Q: What does DFT-HSE06 give for Li<sub>2</sub>Ga<sub>2</sub>SiS<sub>6</sub> in Cc, monoclinic?
A: The formation energy is -1.03 eV per atom.

Q: What does DFT-HSE06 give for V<sub>5</sub>CoSi<sub>2</sub> in P-4m2, tetragonal?
A: The formation energy is -0.49 eV per atom.

Task: estimate the PET-OMat-S (machine-learned potential) result for K<sub>3</sub>Ag<sub>3</sub>As<sub>2</sub> in R-3m, rhombohedral.
Answer: formation energy -0.36 eV per atom

Task: estimate the vdW-DF-cx result for Hf<sub>2</sub>SnGeO<sub>8</sub> in Pmmn, orthorhombic (remark: doubtful: it includes the strain energy of another functional's geometry).
Answer: formation energy -2.62 eV per atom

Q: What does vdW-DF3-opt2 give for ScZr<sub>4</sub>TiSi<sub>4</sub> in P4/m, tetragonal?
A: The formation energy is -0.85 eV per atom.

Q: What does AM05 give for V<sub>6</sub>PdGa in Pm-3, cubic (remark: doubtful: it includes the strain energy of another functional's geometry)?
A: The formation energy is -0.19 eV per atom.

Task: estimate the DFT-r2SCAN result for LaLuO3 in P2/c (remark: doubtful: it includes the strain energy of another functional's geometry).
Answer: formation energy -3.76 eV per atom

Task: estimate the DFT-HSE06 result for Mn5In2Al in I4/mmm (remark: doubtful: it includes the strain energy of another functional's geometry).
Answer: formation energy 0.39 eV per atom